## the gas-phase dissociative ionization e⁻ + NbPhCl4 → NbPhCl3⁺ + Cl + 2 e⁻
PBE0-D3(BJ)//ωB97X-D3(BJ) results
remark: not checked against measurements
thermochemical threshold energy at 0 K: 10.14 eV